First-principles data

We ran r2SCAN on a Σ5 (310)[001] symmetric tilt boundary in fcc Cu containing interstitial H (one H atom per 0.20 nm² of boundary, pulled along its normal at 0 K with the lateral lattice held, 40-site bicrystal 3.6 Å across at its narrowest with boundaries 12 Å apart, strain counted from the clean bicrystal's length, tension positive) and found that its σ<sub>nn</sub>(ε = 14.25%) is 14.2 GPa, its σ<sub>nn</sub>(ε = 15%) is 12.4 GPa and its σ<sub>nn</sub>(ε = 18%) is 11.6 GPa.

When palladium diffusion via vacancies in titanium silicocarbide in P6<sub>3</sub>/mmc, #194 (on Si's site, paired with a vacancy of Si) is calculated with r2SCAN (remark: this method missed its lab check; diffusion in real samples may be far faster), the Q with thermal equilibrium vacancies (relative to bulk Si) is 2.78 eV.

When the aqueous cleavage of the Si-Si bond of SiH(NH2)2-SiH3 (a cluster model of silicon-rich nitride) by F⁻ (3 further explicit waters, etchant at 1 mol/L, associative path) is calculated with PBE0-D3(BJ)/SMD//B3LYP-D4 (remark: this method missed its lab check), the Gibbs energy of activation at 25 °C taken as the largest increase from the reactants or any preceding minimum is 58.8 kJ mol⁻¹ and the log10 of the per-bond transition state theory rate in s⁻¹ at 25 °C in 1 M etchant is 2.5.

We ran LAK on r2SCAN geometries on an O atom (bonded to 2 Ga and 1 Zn; to 2 Ga and 2 Zn without the defect; 3.72 Å from the defect) at an O vacancy (charge +2; the missing O was bonded to 2 Ga and 1 Zn; nearest metals Zn at 2.4 Å, Ga at 2.5 Å, Ga at 2.8 Å, Ga at 2.9 Å and Zn at 3.3 Å) in a-GaZnO (Ga:Zn = 2:1) (remark: such values missed their lab check; a learned potential made the glass; the sign means little, as η is near 1) and found that its oxygen-17 quadrupolar coupling C_Q is -6.09 MHz.

We ran HSE06 at r2SCAN's lattice on the silicon–yttrium complex (SiAl–YAl) in w-aluminum nitride (charge 0, C1 symmetry, atom: the defect's Si, with 4 N as neighbours) and found that its Einstein frequency along the stiffest axis (all other atoms fixed) is 565 cm⁻¹.

When the gas-phase dissociation Hf(OMe)4(py) → Hf(OMe)4 + pyridine (py: pyridine) is calculated with r2SCAN-D4//ωB97X-D3(BJ) (remark: not checked against measurements), the D_0 is 0.67 eV.

When the etch step (*O)SiF3 + HF(g) + H2O(g) → *OH + H2O(g) + SiF4(g) (HF breaking the last Si-O back bond, with H2O as the proton's relay; once the site has reacted with 2 HF) on a-SiO<sub>2</sub> with 4.1 F atoms/nm² (at the Si that starts bonded to F at 1.56, F at 1.57, F at 1.57 and O at 1.60 Å, whose 1.60 Å bond breaks, 1.45 nm² cell) is calculated with RPBE//r2SCAN+rVV10 (remark: r2SCAN+rVV10 missed its lab check on barriers; a higher saddle may lie on the way; one patch of a glass that a learned potential made; one site of one small amorphous model; the saddle covers only part of the step; the saddle may be that of another motion; the surface is metastable, as it has a lower form), the ΔE‡ relative to the adsorbed reactants is 1.59 eV, the E<sub>TS</sub> (relative to separated reactants) is 1.04 eV, the reverse activation barrier with respect to the adsorbed final state is 1.13 eV and the effective activation energy E<sub>a</sub>,eff (largest rise from any state to any subsequent state, desorption included) is 1.59 eV.

When antimony diffusion via vacancies in Ti<sub>2</sub>AlC in P6<sub>3</sub>/mmc, #194 (on Al's site, paired with a vacancy of Al) is calculated with PBEsol on r2SCAN geometries (remark: not checked against measurements; activation energies built on it missed their lab check), the in-plane migration barrier, (001) plane is 0.90 eV and the maximum saddle-point energy of the dopant-moving jumps, with the lowest dopant–vacancy pair as zero is 0.82 eV.